Calculated properties

When the initial uptake of tetrakis(dimethylamido)hafnium after the inhibitor trimethylamine (100 Pa; a full layer wherever it stays) on W(110) (bare) against a-Si3N4 terminated by NH2 at 4.3 per nm² and NH at 4.3 per nm² (at 10 Pa precursor) is calculated with transition-state theory on rev-vdW-DF2//r2SCAN+rVV10 (no better than guessing on published processes) (remark: this method missed its lab check on sticking probabilities; first steps on ideal surfaces, not a film's selectivity; one patch of a glass that a learned potential made; the slab has a lower form; this approach missed its lab check on selectivity; uptake on W(110) may be too high), the log10 of the uptake rate ratio of W(110) to Si3N4 at 150 °C is -11.7, the log10 of the uptake rate ratio of W(110) to Si3N4 at 250 °C is -9.5 and the log10 of the uptake rate ratio of W(110) to Si3N4 at 350 °C is -8.0.